Calculated properties

An indium-for-mercury substitution (In_Hg) (site 1 of 2) in AlCuHg₂Se₄ in No. 82 (1 out of 8) was studied in HSE06, where its computed widest gap in the density of states around EF equals 0.780 eV and its computed electronic gap between occupied and empty levels equals 0.000 eV.
Al₂S₃SeTe in No. 8 was studied in v2-sregTM, where its me* equals 0.28 m_e.
the (100) In₃Rh₇ surface in No. 12 (film thickness 13.7 Å) was studied in r2SCAN, where its work function equals 4.66 eV.
Within WC, A15 Cr₃Ge is found to have a near-Fermi-level density of states (DOS, window half-width ≈ 0.4 eV) of 0.762 states/eV per atom.
The (112̄0) face of calcium zinc oxysulfide (CaZnOS) in No. 186 (film thickness 5.6 Å) was studied in PBEsol, where its E_vac − E_VBM equals 5.15 eV.
Within PET-MAD-S 1.6 (machine-learned potential), the (010) Ba₆InMg₂ surface in No. 69 (film thickness 14.9 Å) is found to have an E_surf of 0.23 J m-2.
the (001) wolframite-type iron orthovanadate surface in No. 13 (film thickness 4.8 Å) was studied in HISS (remark: not the ground state), where its total magnetic moment per atom equals 0.83 μ_B/atom.
A neutral native copper interstitial (Cuᵢ) in dicopper telluride (Cu₂Te) in No. 12 (supercell size: 24 atoms) was studied in r2SCAN+D3(BJ)-ATM, where its near-Fermi-level density of states (DOS, window half-width ≈ 0.4 eV) equals 0.220 states/eV per atom.
Within MS0, AgCuSSe₂Si in No. 4 (remark: doubtful: it includes the strain energy of another functional's geometry) is found to have an alloy formation enthalpy from the Cmc21 parent compounds Cu₂SiSSe₂ and Ag₂SiSSe₂ of 4.731 meV atom⁻¹.
MnV₁₀ in No. 12 was studied in HSE06, where its near-Fermi-level density of states (DOS, window half-width ≈ 0.4 eV) equals 1.082 states/eV per atom.
Within r2SCAN, neutral antisite scandium on the gallium sublattice (Sc_Ga) in GaPdSc in No. 187 (36 atoms per supercell, pure elements as reference) (remark: doubtful) is found to have a formation enthalpy of 1.11 eV.
Within r2SCAN, V2WMoTe8 in P3m1 is found to have a max. atomic spin moment ms of 1.252 μ_B.
FeNi5B4 in C2/m was studied in r2SCAN, where its total magnetic moment per atom equals 0.24 μ_B/atom.
Ga₅In₃Sb₉Ti in No. 1 (near configuration) was studied in r2SCAN, where its computed widest gap in the density of states around EF equals 0.327 eV and its computed electronic gap between occupied and empty levels equals 0.327 eV.
Within LDA, the (010) Rh₂Ti surface in No. 62 (film thickness 8.2 Å) (remark: doubtful: it includes the strain energy of another functional's geometry) is found to have an E_surf of 2.75 J m-2.
Within r2SCAN, Ba substituting for Cs (3-fold site) in Cs4In2S5 in P-1 (1 in 16) is found to have a length of lattice vector a of 8.073 angstrom, a b-axis lattice constant of 9.720 angstrom, a c-axis length of 11.10 angstrom, a mean dopant-site bond length (CN = 3) of 3.195 angstrom and a volumetric strain based on volume per atom of 0.457 %.